Computed values

formula  space group  functional  theoretical smallest direct gap [eV]
In1 N4 Sc1 Y2  Cm  PBE0  3.022